Within r2SCAN+rVV10, the reaction HfCl4 → HfCl3* + Cl* at a full inhibitor layer of aniline (bound by aniline → C6H6N* + ½ H2; 2.7 per nm²) on bare W(110) (1.48 nm² cell) (remark: not checked against measurements; from a constrained structure, not a true saddle; the top may be a constrained point on the way into the layer) is found to have a saddle-point energy relative to the isolated reactants of -0.68 eV and a ΔE‡ shift of the TS level by the inhibitor (inhibited − uninhibited, best site on each) of 2.34 eV. The reaction HfCl4 → HfCl3* + Cl* at a full inhibitor layer of FC6H4NH2 (bound by FC6H4NH2 + OH* → C6H5NF* + H2O; 3.3 per nm²) on amorphous HfO₂ surface with an OH density of 6.7 nm⁻² (1.19 nm² surface unit cell) was studied in rev-vdW-DF2//r2SCAN+rVV10 (remark: not checked against measurements; one patch of a glass that a learned potential made; the top may be a constrained point on the way into the layer; the top of the way in, as none of the reaction's own was located), where its saddle-point energy relative to the isolated reactants equals 0.42 eV and its ΔE‡ shift of the TS level by the inhibitor (inhibited − uninhibited, best site on each) equals 2.18 eV. Within r2SCAN+rVV10, the reaction [C4H9S]* + TiI4 → I* + [C4H9S]TiI3 at a full inhibitor layer of butanethiol (bound by BuSH → C4H9S* + ½ H2; 5.6 per nm²) on pristine (100) surface of TiN (1.78 nm² surface unit cell) (remark: not checked against measurements; its electronic state is in doubt; the reference layer relaxed to a lower form; the top may be a constrained point on the way into the layer) is found to have a saddle-point energy relative to the isolated reactants of 3.22 eV.